Compound; Symmetry; System; Theory; Remark; Result
Na2PdO2; Immm; Ca substituting for Na (Ca_{Na}); r2SCAN with HSE06 band edges; further charges may be stable; "no-phonon line energy for hole trapping by the defect in charge state 0 1.93 eV; lattice relaxation energy for hole capture by the 0 charge state 0.85 eV; mean phonon energy of the q → q + 1 hole-capture transition with q = 0 54 meV; lower bound on the Huang–Rhys factor S for hole capture in charge state 0 15.7; classical barrier for nonradiative hole capture in charge state 0 0.34 eV; luminescence band maximum for radiative capture of a hole by the defect with charge 0 1.08 eV"
ordered TiGe0.5Si0.5; P2_1/m; neutral vacancy on the Si sublattice (V_{Si}), Si-rich; r2SCAN meta-GGA; -; "formation energy before relaxation 3.07 eV; change in total magnetization 0.0 Bohr magnetons"
Cd2ZnTe2Se; Cmc2_1; Al substituting for Zn (Al_{Zn}); r2SCAN+rVV10 with HSE06 band edges; -; "(+1/0) level relative to the valence band maximum 1.73 eV; (+1/0) level's depth below the conduction band minimum 0.02 eV"
stannite Cu2CdSiTe4; -; Si-on-Cu antisite (Si_{Cu}); r2SCAN+rVV10 with HSE06 band edges; -; emission FWHM at 300 K for hole capture in charge state 0 0.21 eV
FeAl6; Cmcm; (001) surface, ending in half a plane of Al over FeAl2; r2SCAN meta-GGA; -; workfunction 4.39 eV
HfS2; R-3m; Ta substituting for Hf (Ta_{Hf}); HSE06 hybrid DFT; further charges may be stable; "(+1/0) level relative to the valence band maximum 1.32 eV; (+1/0) level's depth below the conduction band minimum 0.49 eV"
YMgInS4; Imma; interstitial H, in the growth that favours it most; r2SCAN with HSE06 band edges; -; "E_f(q = +1, E_F = E_VBM) -0.42 eV; E_f(q = 0, E_F = E_VBM) 1.28 eV"
Ni2MnIn; Fm-3m; (110) face, top layer Ni2MnIn, then Ni2MnIn; r2SCAN meta-GGA; -; "μ_loc (topmost Ni atoms) 0.51 Bohr magnetons; μ_loc (topmost Mn atoms) 4.07 Bohr magnetons"
YPtGe; Pnma; (100) surface, ending in half a plane of Y over Ge, Pt, Pt, Ge and 2 Y; r2SCAN meta-GGA; -; workfunction 2.51 eV
CeNiGa2; Cmmm; (131) surface, ending in Ni over Ga; r2SCAN meta-GGA; -; outward displacement of the outermost Ni atoms relative to the slab centre -0.57 Å
ordered In0.5Ga1.5O3; P-1; (010) face, top layer O, then InGaO3, from the bulk band edges; r2SCAN meta-GGA; -; IP 6.94 eV
YOF; P2_1/c; Mg substituting for Y (Mg_{Y}); r2SCAN with HSE06 band edges; -; emission linewidth at 300 K for electron capture by the 0 charge state 0.65 eV